Calculated properties

Formula & Symmetry & Functional & Cell volume per atom [Å³ per atom] \\
\hline
Ti$_5$Mn$_4$Al & P4/mmm & DFT (r2SCAN) & 14.1 \\
Pd$_2$As$_2$O$_7$ & C2/c & DFT (r2SCAN) & 13.5 \\
MnTeO$_2$ & R$\bar{3}$m & r2SCAN+U & 14.5 \\
Sr$_2$Ca$_7$ & P$\bar{6}$2m & DFT (r2SCAN) & 46.0 \\